Computed values

| Compound | Space group | Case | Functional | Remark | Result |
|---|---|---|---|---|---|
| wurtzite AlN | P63mc | Mn on Al's site, charge -1, 5 unpaired electrons, no free-carrier scattering, averaged over directions | r²SCAN + T-matrix and Boltzmann transport | this method missed its lab check on dopants that give free carriers; the defect's scattering is probably a little low; leaves out scattering by the defect's spin or reorientation | concentration of defects at which the phonon thermal conductivity at room temperature falls by 10% 5.5e+18 per cm³; concentration of defects at which the phonon thermal conductivity at room temperature falls by 50% 9.8e+19 per cm³ |
| zinc-blende CSi | - | Bᵢ defect, charge state +1, free-carrier scattering neglected | r²SCAN + T-matrix and Boltzmann transport | this method missed its lab check on dopants that give free carriers; the defect's scattering is probably a little low; may not be converged in the phonon mesh | concentration of defects at which the phonon thermal conductivity at room temperature falls by 10% 9.1e+18 per cm³; concentration of defects at which the phonon thermal conductivity at room temperature falls by 50% 2e+20 per cm³ |
| ZB AsGa | - | Y_Ga defect, charge-neutral | PBEsol (partly with r²SCAN force constants) + T-matrix and Boltzmann transport | the same calculation in r2SCAN missed its lab check; from a small supercell, whose images affect the defect strongly | concentration of defects at which the phonon thermal conductivity at room temperature falls by 10% 3.3e+18 per cm³; concentration of defects at which the phonon thermal conductivity at room temperature falls by 50% 9.4e+19 per cm³ |
| diamond-cubic Ge | - | Liᵢ defect, charge state +1, free-carrier scattering neglected | HSE06 (partly with r²SCAN force constants) + T-matrix and Boltzmann transport | the same calculation in r2SCAN missed its lab check on dopants that give free carriers | concentration of defects at which the phonon thermal conductivity at room temperature falls by 10% 9.7e+19 per cm³ |
| cubic BP | - | Cr_B defect, charge state 0, 3 unpaired spins | HSE06 (partly with r²SCAN force constants) + T-matrix and Boltzmann transport | the same calculation in r2SCAN missed its lab check; leaves out scattering by the defect's spin or reorientation; rough, as its electronic state depends on the k-points; rough, as an atom is too loosely held to be harmonic | concentration of defects at which the phonon thermal conductivity at room temperature falls by 10% 6.8e+17 per cm³; concentration of defects at which the phonon thermal conductivity at room temperature falls by 50% 1.2e+19 per cm³ |
| zinc-blende InP | - | Y_In defect, charge-neutral | PBEsol (partly with r²SCAN force constants) + T-matrix and Boltzmann transport | the same calculation in r2SCAN missed its lab check | concentration of defects at which the phonon thermal conductivity at room temperature falls by 10% 2.6e+18 per cm³; concentration of defects at which the phonon thermal conductivity at room temperature falls by 50% 5.5e+19 per cm³ |
| corundum-type Ga₂O₃ | - | P_O defect, -1 charge state, excluding phonon scattering by free carriers, isotropic average | HSE06 (partly with r²SCAN force constants) + T-matrix and Boltzmann transport | the same calculation in r2SCAN missed its lab check on dopants that give free carriers; the defect's scattering is probably a little low | concentration of defects at which the phonon thermal conductivity at room temperature falls by 10% 3.2e+19 per cm³; concentration of defects at which the phonon thermal conductivity at room temperature falls by 50% 6e+20 per cm³ |
| GaInO₄Zn | R3m | Sc_Ga defect, direction-averaged, ordered cell, neutral charge state | r²SCAN + T-matrix and Boltzmann transport | this method missed its lab check; the real, disordered material conducts heat much less well | concentration of defects at which the phonon thermal conductivity at room temperature falls by 10% 5.4e+20 per cm³ |
| diamond (C) | - | W_C defect, q = +1, S = 1/2, no scattering by free electrons or holes | HSE06 (partly with r²SCAN force constants) + T-matrix and Boltzmann transport | the same calculation in r2SCAN missed its lab check on dopants that give free carriers; leaves out scattering by the defect's spin or reorientation; rough, as its electronic state depends on the k-points; the force constants are rough | concentration of defects at which the phonon thermal conductivity at room temperature falls by 10% 6.7e+17 per cm³; concentration of defects at which the phonon thermal conductivity at room temperature falls by 50% 1e+19 per cm³ |